Calculations on BF3 adsorbed on OH-terminated amorphous SiO2 (4.1 OH nm⁻²) (non-dissociative adsorption, θ = 0.69 nm⁻²) with ωB97M-V//r2SCAN+rVV10 (remark: the same calculation in r2SCAN+rVV10 missed its lab check; one small patch, and a learned potential made the glass; the surface is metastable, as it has a lower form; at best metastable, as a reacted form is lower in r2SCAN+rVV10) yield an adsorption energy (negative if bound) of -0.73 eV.
With rev-vdW-DF2//r2SCAN+rVV10, we obtain for HNMe2 adsorbed on Si(111), with one H on each top Si atom (non-dissociative adsorption, θ = 0.87 nm⁻²) (remark: not checked against measurements) an adsorption energy (negative if bound) of -0.27 eV.
Calculations on ZrCl4 adsorbed on aminated monoclinic HfO2(001), with 3.8 bridging NH2 and 3.8 bridging OH per nm² (coverage 0.95 per nm², intact) with HSE06-D3//r2SCAN+rVV10 (remark: not checked against measurements; the surface is metastable, as it has a lower form) yield an adsorption energy (negative if bound) of -2.65 eV.
With rev-vdW-DF2//r2SCAN+rVV10, we obtain for SiH4 adsorbed on OH-terminated amorphous Al2O3 (7.2 OH nm⁻²) (non-dissociative adsorption, θ = 0.90 nm⁻²) (remark: not checked against measurements; one small patch, and a learned potential made the glass; the surface is metastable, as it has a lower form; a bond of the surface opens) an adsorption energy (negative if bound) of -0.36 eV.
With r2SCAN+rVV10, we obtain for SiH3 on a β-Si3N4(0001) substrate with NH2 and NH areal densities of 6.0 and 6.0 nm⁻², respectively (non-dissociative adsorption, θ = 0.67 nm⁻²) (remark: not checked against measurements) an adsorption energy (negative if bound) of -0.24 eV.
Calculations on atomic F adsorbed on Mo(110) precovered with 14.3 Si per nm² (1.12 nm² cell) with optB88-vdW//rev-vdW-DF2 (remark: the same calculation in rev-vdW-DF2 missed its lab check on clean surfaces) yield an adsorption energy (negative if bound) of -5.11 eV and a change in adsorption energy from the clean surface (positive if weaker) of 0.06 eV.
With rev-vdW-DF2//r2SCAN+rVV10, we obtain for NF3/hydroxylated anatase TiO2(001), terminal OH density 4.7 nm⁻² (non-dissociative adsorption, θ = 0.78 nm⁻²) (remark: not checked against measurements; the real surface's reconstruction is left out; at best metastable, as a reacted form is lower in r2SCAN+rVV10) an adsorption energy (negative if bound) of -0.18 eV.
Calculations on SiH4 adsorbed on Ir(111) precovered with 7.8 Si per nm² (1.03 nm² cell) with rev-vdW-DF2 (remark: this method missed its lab check on clean surfaces) yield an adsorption energy (negative if bound) of -0.22 eV.
Calculations on SiH4 on the CH2CHCH2-modified CoSi2(111) slab (silicon termination, initial CH2CHCH2 surface density 6.3 per nm²) (supercell area of 1.12 nm²) with RPBE//rev-vdW-DF2 (remark: the same calculation in rev-vdW-DF2 missed its lab check on clean surfaces; the surface itself rearranges; the search may have missed a lower arrangement of the layer) yield an adsorption energy (negative if bound) of 0.11 eV and a change in adsorption energy from the clean surface (positive if weaker) of 0.02 eV.